With PBEsol, we obtain for Rh3Li in #44 an electrical resistivity anisotropy ratio (max/min) of 2.43, a minimum eigenvalue of the electron-phonon resistivity tensor ρe-ph at room temperature of 7.70 μΩ·cm, a resistivity of a square wire of width 8 nm at room temperature of 10.6 μΩ·cm, an electron momentum relaxation time at room temperature (Drude model) of 10.5 fs, a plasma frequency (PBEsol) of 6.39 eV and a phonon-limited electrical resistivity at 77 K from the Ziman formula of 1.51 μΩ·cm.

With HSE06 with spin-orbit coupling, we obtain for ThZnTeO6 in #149 a HSE06 lowest direct band gap minus fundamental band gap, both including spin–orbit coupling of 0.09 eV and a ΔE_valley (VBM, HSE06) of 84 meV.

Calculations on GaMgCa2N3 in #8 with r2SCAN yield a static εr of 18.8.

With r2SCAN, we obtain for Zr3Tl4 in P4/mbm a D_calc of 10.47 g/cm3, an E_hull (compound itself excluded from the hull) of 145 meV/atom, a cohesive energy of the solid of 3.62 eV per atom and a total density of states (TDOS) at EF of 0.73 per eV per atom.